crystal; symmetry; functional; result
rock-salt CdTe(331) slab; -; r2SCAN+rVV10; surface energy 0.41 J m-2
Ni47Cu16Sn; I4/mmm, #139; DFT (r2SCAN); heat of formation 0.06 eV/atom